Q: What does r2SCAN on HSE06 geometries give for Si on Hf's site next to interstitial Cu in monoclinic HfO2 [P21/c] (charge +2, spin 1/2, about C1 symmetry, nucleus: Hf with 7 O at 2.08 to 2.21 Å and 1 Cu at 2.74 Å, 2.74 Å from the atom with the most spin) (remark: hardly checked against measurements for such a metal; the isotropic part lacks core polarization)?
A: The isotropic ¹⁷⁷Hf hyperfine coupling a is -4.20 MHz and the axial ¹⁷⁷Hf hyperfine coupling b (A∥ = a + 2b) is -0.20 MHz.

Task: estimate the PBEsol on r2SCAN geometries result for vacancy-assisted Ir migration in TiSi [Pnma, orthorhombic] (replacing silicon, paired with a silicon vacancy, axes b < c < a, rich limits from the pure elements or spontaneous vacancy formation, competing compounds not considered) (remark: the same calculation in r2SCAN missed its lab check; an upper bound; diffusion in real samples may be far faster).
Answer: activation energy of diffusion with equilibrium vacancies (Ti-rich) 3.61 eV and activation energy of diffusion with equilibrium vacancies (Si-rich) 5.32 eV

Task: estimate the HSE06 + one-dimensional multiphonon theory result for Al on Ti's site in tetragonal SrTiO3 [I4/mcm] (net spin 1 μB at charge 0 and 0 μB at charge -1) (remark: one charge is never the lowest (negative U); depends on the cell's size; may include a distortion of the host itself; such values missed their lab check badly, and real capture can be far faster).
Answer: direct multiphonon capture cross-section at 300 K (electron capture at charge 0) 6.5e-23 cm², direct multiphonon capture cross-section at 150 K (electron capture at charge 0) 6e-24 cm², direct multiphonon capture cross-section at 450 K (electron capture at charge 0) 7.2e-22 cm², direct multiphonon capture coefficient at 300 K (electron capture at charge 0) 7.5e-16 cm³/s and activation energy of the capture cross-section near 300 K (electron capture at charge 0) 0.13 eV

Q: What does HSE06 give for polar orthorhombic (Pca21) Hf0.5Zr0.5O2 with Ga on 6.25% of the cation sites and P on 6.25% of the cation sites (zero external stress, one Hf14Zr14Ga2P2O64 SQS supercell, one domain, index 1 for the long axis and 3 for the polar axis, pointing along P relative to fluorite) (remark: not checked against measurements)?
A: The elastic constant C11 is 246 GPa, the elastic constant C22 is 322 GPa, the elastic constant C33 is 334 GPa, the elastic constant C23 is 125 GPa, the elastic constant C13 is 86 GPa and the elastic constant C12 is 90 GPa.

Task: estimate the RPBE//rev-vdW-DF2 result for the reaction HfH(cyclo[CCHCHCHCH])CpCl* → Hf(cyclo[CCHCHCHCH])CpCl* + H* on Hf/N-terminated HfN(100) (remark: this method puts whole depositions too far uphill).
Answer: reaction energy (each species adsorbed separately) 0.40 eV

Task: estimate the DD-PBE0 on HSE06 geometries result for a C substitutional on Al adjacent to a Zr substitutional on Al (C_Al–Zr_Al) in alpha-Al2O3 [R-3c, rhombohedral] (charge -1, spin 1/2, about C1 symmetry, nucleus: Al with 6 O at 1.81 to 2.04 Å, 3.13 Å from the atom with the most spin) (remark: this charge is never the stable one).
Answer: quadrupole coupling eQVzz/h of ²⁷Al 3.86 MHz and net spin on the atom (in its Voronoi cell) 0.006 electrons

Q: What does r2SCAN give for an O atom (bonded to 1 Ga and 2 Zn; 1.81 Å from the defect) at interstitial H (charge +1; as a hydroxyl; nearest metals Zn at 2.4 Å, Ga at 2.5 Å, In at 2.7 Å, Zn at 2.8 Å and Zn at 2.9 Å) in amorphous In-Ga-Zn oxide (In:Ga:Zn = 1:2:1) (remark: such values missed their lab check; a learned potential made the glass; the sign means little, as η is near 1)?
A: The quadrupole coupling C_Q of ¹⁷O is 2.86 MHz and the field-gradient asymmetry η is 0.93.

Q: What does LAK on r2SCAN geometries give for an O atom (neighbours In at 2.10 Å (which has 3 O), In at 2.10 Å (5 O), In at 2.24 Å (6 O); 2.3 Å from the defect) at an O vacancy (charge 0; the missing O was bonded to 4 In; nearest metals In at 1.4 Å, In at 2.0 Å, In at 2.4 Å, In at 2.8 Å and Zn at 3.7 Å) in amorphous In-Zn oxide (In:Zn = 2:1) (remark: such values missed their lab check; a learned potential made the glass)?
A: The quadrupole coupling C_Q of ¹⁷O is 4.82 MHz and the field-gradient asymmetry η is 0.34.